First-principles data

compound; space group; case; theory; remark; result
FeCo2Ga; P4/mmm; -; SevenNet-0 (machine-learned potential); without LO-TO splitting; ω_max(Γ) 269 cm-1
Co5Hf; No. 216; -; mBEEF; -; calculated band-gap energy 0.00 eV
Zn3Cd3Se5Te; C2/m; -; GGA-PBEsol; -; DOS within ~0.4 eV of EF 0.276 states/eV per atom
BPd; No. 141; on the lattice of CoB; GGA-PBEsol; -; calculated band-gap energy 0.00 eV
Cd3ZnS2Te2; P3m1; -; GGA-PBEsol; -; "elastic constant C44 13.32 GPa; ν_VRH 0.356; vL (polycrystal) 3.701 km s⁻¹; transverse acoustic velocity vT in polycrystalline form 1.750 km s⁻¹; θD from the mean sound velocity 194.0 K"
F8Na2U; No. 139; +2.4% biaxial strain in the (001) plane; GGA-PBEsol; -; "mh* (harmonic average over directions) 4.377 m0; ΔE vs. the undeformed cell 1.679 meV per atom; mean in-plane stress σ∥ (positive = tensile) 0.731 GPa"
NbPtS3Se; P3m1; -; r²SCAN+rVV10; -; mean atomic volume 20.0 Å³ per atom
Ag2CoSiTe4; No. 121; +0.8% biaxial strain in the (001) plane; r²SCAN; -; perpendicular strain ε⊥ along the (001) normal -0.968 %
C8MoSi7; No. 156; -; GFN1-xTB (tight binding); -; mean atomic volume 11.6 Å³ per atom
La2Sc4P2S; Cm; -; r²SCAN; -; mean bond length between the P site and its 8 nearest neighbours 2.868 angstrom
Ru3CuAl2; P3m1; -; r²SCAN+rVV10; doubtful: it includes the strain energy of another functional's geometry; formation enthalpy -0.12 eV per atom
CuAlSTe; Ama2; -; MACE-MPA-0 (machine-learned potential); -; formation enthalpy -0.50 eV per atom
CdGaBiTe; R3m; -; optB88-vdW; -; DOS within ~0.2 eV of EF 0.057 states/eV per atom
yttrium(III) bromide; No. 59; -; GGA-PBEsol; -; mean atomic volume 33.7 Å³ per atom
Pt2S8VZr; No. 156; -; DFT-LDA; -; net magnetization 0.09 Bohr magnetons per atom
MgAlAsSe; R3m; -; r²SCAN; -; calculated min. direct gap 2.446 eV
Bi2Hf6P; No. 189; -; SCAN+rVV10; -; DOS within ~0.2 eV of EF 0.628 states/eV per atom
AlInO3; No. 161; -3% biaxial strain in the (10-10) plane, other dimensions held; r²SCAN; -; "ΔE vs. the undeformed cell 26.06 meV per atom; mean in-plane stress σ∥ (positive = tensile) -14.54 GPa"
AsMnW; No. 129; -; PET-OMat-S (machine-learned potential); not the ground state; "shear modulus (VRH average) 20.37 GPa; isotropic Young's modulus in the Voigt–Reuss–Hill (VRH) scheme 57.63 GPa; elastic constant C11 114.2 GPa; elastic constant C12 105.8 GPa; elastic constant C13 89.38 GPa; elastic constant C33 256.7 GPa"
BaRhO3; P63/mmc; -; r²SCAN; -; DOS within ~0.2 eV of EF 0.564 states/eV per atom
Lu3NbO7; Pnma; -; MACE-MPA-0 (machine-learned potential); -; mean atomic volume 12.9 Å³ per atom
Sc3GeN; Pm-3m; -; HSE; -; bulk modulus 125 GPa
CMo2NTi2; No. 44; -4.5% biaxial strain in the (100) plane; GGA-PBEsol; -; "DOS within ~0.2 eV of EF 0.716 states/eV per atom; ΔE vs. the undeformed cell 58.46 meV per atom; mean in-plane stress σ∥ (positive = tensile) -19.34 GPa"
B4N2PSb; Cm; -; PET-OMat-S (machine-learned potential); -; mean atomic volume 11.5 Å³ per atom